Simulation summary

DFT-PBE predicts that monoclinic TaMnO4 (#13) has a maximum atomic magnetic moment μ_max of 3.12 μB, a saturation magnetization of 0.00 T and a ferromagnetic stabilization energy relative to the lowest competing magnetic order of -17 meV per magnetic atom.
DFT-PBE predicts that cubic Cu3Y3Sb4 (#220) has a formation energy per atom of -0.74 eV per atom.
DFT (r2SCAN) predicts that EuYAl2O6 (Pmn21) has a maximum atomic magnetic moment μ_max of 5.97 μB, a saturation magnetization of 0.68 T and a ferromagnetic stabilization energy relative to the lowest competing magnetic order of 4 meV per magnetic atom.
DFT (r2SCAN) predicts that Sr2TlBi5 (I4/mmm) has a ρ of 9.17 g/cm³, a cohesive energy of the solid of 2.62 eV per atom and a Fermi-level density of states of 0.52 per eV per atom.
DFT (r2SCAN) predicts that tetragonal BiCe2N2 (#139) has a formation energy per atom of -1.48 eV per atom.
DFT (r2SCAN) predicts that tetragonal BiF5 (#87) has a total magnetic moment per atom of 0.00 Bohr magnetons per atom.
hybrid DFT (HSE06) predicts that AgGaP2S6 (P2/c) has a calculated E_g (direct) of 2.38 eV.
DFT (r2SCAN) gives orthorhombic AgCs3Se2 (#72) a formation energy per atom of -1.00 eV per atom.